Simulation summary

| Crystal | Space group | Theory | Result |
|---|---|---|---|
| VZrBr6 | #162 | hybrid DFT (HSE06) | theoretical minimum direct band gap 2.48 eV |
| InKSi2O6 | #15 | DFT (r2SCAN) | ΔE(VB1–VB2) 0.00 eV |
| In2Cu5Mn | #123 | DFT (r2SCAN) | ΔEf -0.01 eV per atom |
| Cu3Mn | #139 | DFT (r2SCAN) | 11 component of the elastic stiffness tensor in Voigt notation 177 GPa; 12 component of the elastic stiffness tensor in Voigt notation 116 GPa; 13 component of the elastic stiffness tensor in Voigt notation 112 GPa; 33 component of the elastic stiffness tensor in Voigt notation 181 GPa; 44 component of the elastic stiffness tensor in Voigt notation 96.3 GPa; 66 component of the elastic stiffness tensor in Voigt notation 86.3 GPa |